Calculated properties

When Li2MgGeS4 in I-4 is calculated with r2SCAN meta-GGA, the formation energy is -1.22 eV per atom.

We ran HSE06 hybrid DFT on B2Si3GeP2 in C2 and found that its formation energy is -0.15 eV per atom.

When MgZn7S4O4 in Cm is calculated with DFT-LDA, the formation energy is -1.37 eV per atom.

When LaSnO in P4/nmm is calculated with MACE-MPA-0 (machine-learned potential), the formation energy is -2.31 eV per atom.

When Rb2TeBr3Cl3 in Cm is calculated with DFT-LDA, the formation energy is -1.43 eV per atom.

When LiAgAl2S4 in I-42m is calculated with LAK, the formation energy is -1.24 eV per atom.

When KPN2 in Fd-3m is calculated with SCAN (remark: doubtful: it includes the strain energy of another functional's geometry), the formation energy is -0.66 eV per atom.

When MgGeO3 (magnesium metagermanate) in C2/m is calculated with SCAN (remark: doubtful: it includes the strain energy of another functional's geometry), the formation energy is -2.41 eV per atom. When MgGeO3 (phase not stated) is measured, the formation enthalpy is -1208.3 kJ/mol (298 K).

We ran r2SCAN meta-GGA on ZnCdHg2Te4 in P-42m and found that its formation energy is -0.37 eV per atom.

We ran HSE06 hybrid DFT on PbZn4Te2Se3 in Cm and found that its formation energy is -0.64 eV per atom.

We ran r2SCAN+SOC on Ag4SnBi in P4/mmm and found that its formation energy is 0.13 eV per atom.

We ran DFT (PBEsol) on PdZr2 in I4/mcm and found that its formation energy is -0.49 eV per atom.

When Sn2PtSe3S3 in P1 is calculated with DFT (PBEsol) (remark: doubtful: it includes the strain energy of another functional's geometry), the formation energy is -0.43 eV per atom.

When Ge2BiSbTe5 in Cm is calculated with rev-vdW-DF2, the formation energy is -0.10 eV per atom.

We ran DFT-LDA on Ta2NbCN2 in Pm (remark: doubtful: it includes the strain energy of another functional's geometry) and found that its formation energy is -1.13 eV per atom.

We ran r2SCAN meta-GGA on Al4Se3Po2 in C2/m and found that its formation energy is -0.43 eV per atom.

We ran DFT (PBEsol) on NaZnP in P-6m2 and found that its formation energy is -0.38 eV per atom.

When Rb2H2S in C2/c is calculated with SevenNet-l3i5+D3(BJ) (machine-learned potential), the formation energy is -0.62 eV per atom.

We ran r2SCAN+D4 on CuGaSe2 (copper gallium diselenide) in I-42m and found that its formation energy is -0.43 eV per atom. Experiment gives CuGaSe2 (I-42d) a formation enthalpy of -316.6 kJ/mol.

We ran DFT-LDA on Hf2SnS6 in C2/m (remark: doubtful: it includes the strain energy of another functional's geometry) and found that its formation energy is -1.26 eV per atom.

We ran DFT (PBEsol) on Cd2ZnSSe2 in P3m1 and found that its formation energy is -0.60 eV per atom.

When Li2HgSiS3Se in Cm is calculated with WC, the formation energy is -0.84 eV per atom.

We ran DFT (PBEsol) on Ca3Mg2Cu2As4 in P-3m1 and found that its formation energy is -0.87 eV per atom.

We ran r2SCAN meta-GGA on Li2Ba2SbBi in P-6m2 and found that its formation energy is -1.10 eV per atom.